First-principles data

r²SCAN+rVV10 run on S4Sn3Te2 [P3m1, #156], fixed Mo3S4Te2 cell finished: N(E) within ~0.2 eV of EF = 0.277 states/eV per atom
PBEsol run on Al2Co3Ir2Pt [Pmmm, #47], -0.5% (001) biaxial strain finished: N(E) within ~0.2 eV of EF = 1.172 states/eV per atom, spin polarisation in the vicinity of the Fermi level = -28.36 %, highest spin moment of any atom = 1.512 Bohr magnetons, total energy per atom referenced to zero strain = 0.451 meV per atom, mean in-plane stress σ∥ (positive = tensile) = -1.295 GPa
HSE06 run on ordered Cd0.5Zn0.5Te [Amm2, #38] finished: N(E) within ~0.2 eV of EF = 0.167 states/eV per atom, mean magnitude of the group velocity on the Fermi surface = 5.521 10⁵ m/s
vdW-DF2 run on V6W [R-3] finished: N(E) within ~0.2 eV of EF = 1.538 states/eV per atom
OFR2 run on MgMnNb6 [Pm-3, #200] (remark: doubtful) finished: N(E) within ~0.2 eV of EF = 0.744 states/eV per atom
PBEsol run on Ti6O [P-31m], -1% uniaxial strain along [0001] finished: N(E) within ~0.2 eV of EF = 0.737 states/eV per atom, total energy per atom referenced to zero strain = 0.972 meV per atom, axial stress under uniaxial loading (tensile positive) = -2.240 GPa
r2SCAN run on BaIn6Si2 [P4/mmm, #123], fixed BaIn6Al2 cell finished: N(E) within ~0.2 eV of EF = 0.485 states/eV per atom
HSE06 run on Al5IrTa2 [C2/m, #12] finished: N(E) within ~0.2 eV of EF = 0.403 states/eV per atom
HSEsol run on Cd5Sn3 [P4/mmm, #123] finished: N(E) within ~0.2 eV of EF = 0.343 states/eV per atom
r2SCAN run on Mn5Ni [Amm2], +3% uniaxial strain along [010], other dimensions held finished: N(E) within ~0.2 eV of EF = 1.293 states/eV per atom, total energy per atom referenced to zero strain = 11.89 meV per atom, axial stress under uniaxial loading (tensile positive) = 11.91 GPa
HSE06 run on Sr2Rh2GeSi [P4mm], -1% biaxial strain in the (001) plane finished: N(E) within ~0.2 eV of EF = 0.392 states/eV per atom
HISS run on Cu6GeIn [P4/mmm, #123] finished: N(E) within ~0.2 eV of EF = 0.189 states/eV per atom
N12 run on LaPt2Zn2 [I4/mmm, #139] finished: N(E) within ~0.2 eV of EF = 0.449 states/eV per atom
PBEsol run on BiIn4 [Cmce, #64] (remark: doubtful) finished: N(E) within ~0.2 eV of EF = 0.439 states/eV per atom
rVV10 run on CrTa3Zr2 [R-3m, #166] finished: N(E) within ~0.2 eV of EF = 1.522 states/eV per atom
r²SCAN+SOC run on Os3Si [Fm-3m, #225] finished: N(E) within ~0.2 eV of EF = 1.051 states/eV per atom
HSE06 run on MoRuSi [P-6m2, #187], fixed MoRuGe cell finished: N(E) within ~0.2 eV of EF = 0.247 states/eV per atom, mean magnitude of the group velocity on the Fermi surface = 6.969 10⁵ m/s
WC run on CoMoRuSi3 [Pmm2, #25] finished: N(E) within ~0.2 eV of EF = 0.475 states/eV per atom
BEEF-vdW run on V3W2 [C2/m, #12] finished: N(E) within ~0.2 eV of EF = 1.127 states/eV per atom
PBEsol run on Zr2Ta2C3 [C2/m], at 3 GPa finished: N(E) within ~0.2 eV of EF = 0.285 states/eV per atom
PBEsol run on CaCo4Mg [F-43m, #216] finished: N(E) within ~0.2 eV of EF = 1.222 states/eV per atom, spin polarisation in the vicinity of the Fermi level = -73.70 %, highest spin moment of any atom = 1.481 Bohr magnetons
optB88-vdW run on Nb2SeTe5Zr [P3m1, #156] finished: N(E) within ~0.2 eV of EF = 0.672 states/eV per atom
LDA run on As4LiPt3Sr2 [P-4m2, #115] finished: N(E) within ~0.2 eV of EF = 0.370 states/eV per atom
PBEsol+SOC run on Ba2O6RuZn [I4/mmm, #139], fixed Sr2RuZnO6 cell finished: N(E) within ~0.2 eV of EF = 0.524 states/eV per atom, highest spin moment of any atom = 1.138 Bohr magnetons, largest single-atom μ_orb (magnitude) = 0.044 Bohr magnetons
r²SCAN+rVV10 run on HfFe4Zr [F-43m], +2% uniaxial strain along [001], other dimensions held finished: N(E) within ~0.2 eV of EF = 0.532 states/eV per atom, spin polarisation in the vicinity of the Fermi level = 3.08 %, highest spin moment of any atom = 2.499 Bohr magnetons, μ_orb of the most magnetic element = 0.048 Bohr magnetons, total energy per atom referenced to zero strain = 4.512 meV per atom, axial stress under uniaxial loading (tensile positive) = 4.872 GPa
rev-vdW-DF2 run on CoO2 [R-3m, #166] finished: N(E) within ~0.2 eV of EF = 0.872 states/eV per atom, mean magnitude of the group velocity on the Fermi surface = 1.534 10⁵ m/s, spin polarisation in the vicinity of the Fermi level = -52.68 %, highest spin moment of any atom = 0.597 Bohr magnetons
LDA run on NbS [P-6m2], +2.25% biaxial strain in the (0001) plane, other dimensions held finished: N(E) within ~0.2 eV of EF = 0.623 states/eV per atom, mean magnitude of the group velocity on the Fermi surface = 5.557 10⁵ m/s, total energy per atom referenced to zero strain = 18.72 meV per atom, mean in-plane stress σ∥ (positive = tensile) = 8.963 GPa
rMS-RPBEl run on MoN2Ta3 [P3m1, #156], +3% (0001) biaxial strain finished: N(E) within ~0.2 eV of EF = 0.494 states/eV per atom, total energy per atom referenced to zero strain = 22.18 meV per atom, mean in-plane stress σ∥ (positive = tensile) = 9.814 GPa
r2SCAN run on Cr5Si [P-3m1] finished: N(E) within ~0.2 eV of EF = 0.749 states/eV per atom
MS1 run on Al2FeIr2MnNb2 [P-4m2, #115], -0.75% (001) biaxial strain finished: N(E) within ~0.2 eV of EF = 0.193 states/eV per atom, spin polarisation in the vicinity of the Fermi level = 83.91 %, highest spin moment of any atom = 1.347 Bohr magnetons, total energy per atom referenced to zero strain = 1.990 meV per atom, mean in-plane stress σ∥ (positive = tensile) = -2.839 GPa
LDA run on InTe2 [Cmcm] (remark: doubtful) finished: N(E) within ~0.2 eV of EF = 0.456 states/eV per atom
r2SCAN run on Ir2TaW3 [Cmmm, #65], fixed TaW3Cu2 cell finished: N(E) within ~0.2 eV of EF = 0.596 states/eV per atom